First-principles data

Ti₃GeO₈ (P4̄m2) by HSE06+D3 → formation energy -2.81 eV/atom
ZnSnP₂ (Pmc2₁) by r²SCAN+rVV10 → formation energy -0.26 eV/atom [measured: ZnSnP2 (I-42d): formation enthalpy = -86.6 kJ/mol]
Na₇SBr₂ (P4/mmm) by r²SCAN+rVV10 → formation energy -0.93 eV/atom
Ag6MoSiO8 (I41/amd) by r²SCAN → formation energy -1.18 eV/atom
Ba₃O (P6₃/mcm) by r²SCAN+rVV10 → formation energy -1.35 eV/atom
Cs2TiO3 (Cmce) by r²SCAN+U → formation energy -2.61 eV/atom
KTlSe (R3m) by r²SCAN+rVV10 → formation energy -0.85 eV/atom
TiSeS (R3m), spin polarisation off by r²SCAN+rVV10 → formation energy -1.39 eV/atom
La₂MoO₆ (I4₁/acd) by r²SCANh → formation energy -3.18 eV/atom
In₄Te₂S (P2₁2₁2) by r²SCAN+rVV10 → formation energy -0.43 eV/atom
Mg₂RhIrO₆ (R3) by r²SCAN → formation energy -1.69 eV/atom
TaRe (Pm3̄m) by r²SCAN+rVV10 → formation energy -0.51 eV/atom